DFT results

At the GLLB-SC level, montroydite (HgO) (#62) shows an electron effective mass of 1.64 electron masses.
According to LMBJ, Na2SeS (#186) (-1.6% biaxial strain in the (10-10) plane) has an electron effective mass of 0.60 electron masses.